First-principles data

| compound | symmetry | case | method | remark | result | lab value |
|---|---|---|---|---|---|---|
| zinc blende BeO (1 1 0) | - | film 8.1 angstroms in thickness | rMGGAC | - | electron affinity 0.86 eV | BeO (P63mc): electron affinity = 1.5 eV |
| YLuO3 | R-3 | - | MACE-MPA-0 (machine-learned potential) | - | lowest optical phonon at the zone centre (negative if imaginary) 117.2 cm⁻¹ | - |
| niobium molybdenum nitride (Nb2MoN3) | P-6m2, hexagonal | neutral molybdenum antisite on the niobium site (MoNb) (site 2 of 3), 48-atom supercell | HISS | - | density of states within about 0.4 eV of the Fermi level 0.362 states/eV per atom | - |
| TaCoTe2 | P21/c | sheet, 1 layer | PBEsol+DMFT | - | largest lasting moment of a d shell in the paramagnet 0.198 μB; largest instantaneous moment of a d shell 1.419 μB | - |
| tin titanium oxide (SnTiO3) | - | neutral tin antisite on the titanium site (SnTi) in a sheet, 30-atom supercell | DFT-PBEsol | - | ionization potential 5.48 eV | - |
| Cu4Si2TeSe5 | P1, triclinic | - | DFT (r2SCAN) | - | electron effective mass 0.11 m_e | - |
| magnesium molybdenum fluoride (MgMoF6) | R-3, rhombohedral | - | DFT (r2SCAN) | doubtful: the average over energy may be far from the value at the Fermi level itself, and can even change the other way | density of states within about 0.4 eV of the Fermi level 0.504 states/eV per atom | - |
| hafnium telluride (HfTe4) | C2/c, monoclinic | iodine-on-tellurium substitution (ITe), sublattice concentration 1/24 | DFT-PBEsol | - | density of states within about 0.4 eV of the Fermi level 0.278 states/eV per atom | - |
| Cu2AsCl (11-20) | P3m1, trigonal | film 8.3 angstroms in thickness | BLYP | doubtful | density of states within about 0.2 eV of the Fermi level 0.467 states/eV per atom | - |
| V2MoCr intermetallic | Fm-3m, cubic | (1 1 0) surface plane, film 12.6 angstroms in thickness | MS0 | - | density of states within about 0.2 eV of the Fermi level 1.007 states/eV per atom | - |
| Rb2TiSb2 | Ibam | - | DFT (r2SCAN) | - | formation energy -0.60 eV/atom | - |
| Ni2GaGeO6 | R3, rhombohedral | neutral oxygen-site vacancy (VO) (site 1 of 2), 40-site supercell, all Δμ = 0 relative to the elemental phases | hybrid DFT (HSE06) | doubtful: it includes the strain energy of another functional's geometry | formation energy 1.59 eV | - |
| nickel silicide (Ni3Si4) | R-3m, rhombohedral | - | DFT (r2SCAN) | - | formation energy -0.37 eV/atom | - |
| calcium nitride (Ca3N2) | P-3m1, trigonal | (10-11) surface plane, film 8.9 angstroms in thickness | WC | - | computed smallest direct gap 1.124 eV | bulk Ca3N2 (α, anti-bixbyite, Ia-3): band gap = 1.55 eV |
| perovskite LuGaO3 (1 0 0) | Pnma, orthorhombic | film 5.5 angstroms in thickness | hybrid DFT (HSE06) | - | computed smallest direct gap 3.984 eV | - |
| NiO2F | C2221, orthorhombic | neutral nickel-site vacancy (VNi), 32-site supercell, all Δμ = 0 relative to the elemental phases | DFT (r2SCAN) | doubtful: the cells may be in different spin or electronic states, so their differences needn't come from the stated change | formation energy 0.34 eV | - |
| sodium indium rhodium selenide (Na4In3RhSe8) | R-3m, rhombohedral | - | hybrid DFT (HSE06) | - | electron effective mass 0.39 m_e | - |
| lanthanum palladium copper germanide (La2PdCuGe2) | P-6m2, hexagonal | (11-20) surface plane, film 4.3 angstroms in thickness | hybrid DFT (HSE06) | - | density of states within about 0.2 eV of the Fermi level 0.756 states/eV per atom | - |
| HfZrW2Ag2 intermetallic | Imma, orthorhombic | - | DFT-PBEsol | - | transverse speed of sound in a polycrystal 2.237 km/s; elastic Debye temperature 286.9 K | - |
| GeS2 (1 0 0) | Fdd2, orthorhombic | film 11.9 angstroms in thickness | DFT (r2SCAN) | - | mean distance to the nearest neighbour 2.210 Å; distance between the film's outermost nuclei 12.53 Å; shortest distance between two atoms 2.062 Å | - |
| PdAu4In intermetallic | C2/m, monoclinic | - | DFT (r2SCAN) | - | computed band gap 0.00 eV | - |
| L12 MnPt3 | - | aluminum-on-platinum substitution (AlPt), sublattice concentration 1/24 | hybrid DFT (HSE06) | doubtful | net spin moment of the cell 38.26 μB | - |
| TiMo2Al8 | Cm | Ta substituting for Ti, 1 in 5 | rev-vdW-DF2 | doubtful: it includes the strain energy of another functional's geometry | substitution energy 0.30 eV | - |
| gallium aluminum antimonide (Ga3Al5Sb8) | R3m, rhombohedral | - | DFT (LDA) | doubtful: it includes the strain energy of another functional's geometry | formation energy -0.12 eV/atom | - |
| Ru5Ni intermetallic | R32, rhombohedral | - | DFT (r2SCAN) | - | lattice constant a 4.615 Å; lattice constant c 12.73 Å | - |
| tantalum vanadium iron phosphide (TaVFe2P2) | Pmn21, orthorhombic | - | DFT-PBEsol | - | formation energy -0.93 eV/atom | - |
| rubidium magnesium cadmium fluoride (Rb2MgCdF6) | Fm-3m, cubic | (1 1 0) surface plane, film 11.9 angstroms in thickness | hybrid DFT (HSE06) | - | electron affinity 3.34 eV | - |
| barium strontium bismuth sulfide (BaSrBi4S12) | C2/m, monoclinic | - | DFT-PBEsol | - | volume 28.1 Å³/atom | - |
| SnPt2S2Se4 | C2/m, monoclinic | nanosheet, N = 2 layers | optB86b-vdW | - | ionization potential 5.83 eV | - |
| NbWS3Se | P3m1, trigonal | - | r²SCAN+rVV10 | - | lattice constant a 3.286 Å; lattice constant c 24.96 Å | - |
| gadolinium copper germanide (GdCu2Ge2) | I4/mmm, tetragonal | (1 0 0) surface plane, film 4.0 angstroms in thickness | HSE03 | - | computed band gap 0.00 eV | - |
| GeSi5C5Sn | Pm, monoclinic | antimony-on-tin substitution (SbSn), sublattice concentration 1/4 | DFT (r2SCAN) | - | density of states within about 0.4 eV of the Fermi level 0.092 states/eV per atom | - |